Q: What does r2SCAN give for an O monovacancy near the interface of ZnO(11-20) capped with amorphous Al2O3 (in ZnO, 5.6 Å from interface 2, bonded to 4 Zn atoms) (remark: one site in one model; shallow levels aren't counted)?
A: The stable charge state q at E_F = E_V (ZnO) is 2 e and the lowest-energy charge state with the Fermi level at the ZnO CBM is 0.00 e.